Formula	System	Method	Remark	log10 of the fraction of impinging molecules that react at 400 °C
hydroxylated monoclinic ZrO2(-111), with 4.5 bridging OH per nm²	reaction [C6H5N]H* + MoO2Cl2 → [C6H5N]MoO2Cl* + HCl at a full inhibitor layer of aniline (bound by aniline + OH* → C6H6N* + H2O; 2.3 per nm²), less one molecule per cell,, 1.33 nm² cell, gas at 10 Pa	transition-state theory on HSE06-D3(BJ)//r2SCAN+rVV10	not checked against measurements; an upper limit; with estimated vibrations	0.0